At the hybrid DFT (HSE06) level, Pt on Ga's site in InGaZnO4 (P2/m) (Ga and Zn ordered in rows, charge 0, spin 1/2, about Cs symmetry, nucleus: In with 6 O at 2.14 to 2.23 Å, 3.64 Å from the atom with the most spin, mean of 2 alike) shows a C_Q(¹¹⁵In) of 164 MHz, a η of 0.75 and a local spin population from Voronoi analysis of 0.000 electrons. At the DD-PBE0 on HSE06 geometries level, an oxygen interstitial in bixbyite In2O3 (charge -1, spin 1/2, about C1 symmetry, nucleus: In with 7 O at 2.15 to 2.33 Å, 2.15 Å from the atom with the most spin) (remark: this charge is never the stable one) shows a C_Q(¹¹⁵In) of 136 MHz and a local spin population from Voronoi analysis of -0.006 electrons.